Compound  Symmetry  Method  Magnetic moment [Bohr magnetons per atom]
CuPdPtCo  F-43m, cubic  r2SCAN  0.68